Calculated properties

DD-PBE0 on HSE06 geometries predicts that the Fᵢ-Ca_Ga associate in GaN (charge -1, spin 1/2, about C1 symmetry, nucleus: Ga with 4 N at 1.93 to 1.97 Å, 1.97 Å from the atom with the most spin) has a quadrupole coupling eQVzz/h of ⁶⁹Ga of 19.7 MHz and a net spin on the atom (in its Voronoi cell) of -0.006 electrons. DFT-HSE06 predicts that the Hᵢ-Ca_Ga associate in β-Ga₂O₃ in C2/m (charge +1, spin 1/2, on the Ga site with 6 O at a mean 2.00 Å, about C1 symmetry, nucleus: Ga with 4 O at 1.80 to 1.90 Å, 1.9 Å from the atom with the most spin) has a quadrupole coupling eQVzz/h of ⁶⁹Ga of 35.4 MHz, a field-gradient asymmetry η of 0.38, a net spin on the atom (in its Voronoi cell) of -0.005 electrons, a net s spin on the atom (in its PAW sphere) of -0.004 electrons, a net p spin on the atom (in its PAW sphere) of -0.009 electrons and a net d spin on the atom (in its PAW sphere) of 0.005 electrons.